Computed values

| Compound | System | Method | Remark | ΔBE(Hf 4f7/2) vs. the substrate peak [eV] |
|---|---|---|---|---|
| hydroxylated m-HfO2(-111) with terminal and bridging OH coverages of 2.3 and 2.3 nm⁻² | surface Hf atom (bonded to 6 O, and to F of the adsorbate; 1.6 Å below the adsorbate-free surface's top heavy atom; one of 2 alike) beside intact adsorbed SiF4, 0.76 nm⁻² coverage | HSE06 ΔSCF on r2SCAN+rVV10 geometries | its lab check passed, but had no case like this; less sure for a transition metal in a compound | 0.35 |